Computed values

Task: estimate the PBEsol result for a neutral fluorine interstitial (F_i) in K4PtGeF12 (space group P-3m1, No. 164) (calculated in a cell of 36 atoms).
Answer: net spin moment of the cell 1 μB and largest spin moment on one atom 0.431 μB

Q: What does PBE give for a neutral Zn vacancy (site 1 of 2) in MgZn5O6 (space group P31m) (36-atom cell)?
A: The net spin moment of the cell is 1.995 μB and the largest spin moment on one atom is 0.252 μB.

Task: estimate the PBE result for iron on the manganese site (FeMn) in rutile MnF2 (space group P4_2/mnm, No. 136) (on 1 of 8 sublattice sites).
Answer: net spin moment of the cell 1 μB and largest spin moment on one atom 4.543 μB

Q: What does PBE+D4 give for oxygen on the nitrogen site (ON) in 2H-AlN (on 1 of 18 sublattice sites) (remark: doubtful)?
A: The net spin moment of the cell is 0.481 μB and the largest spin moment on one atom is 0.027 μB.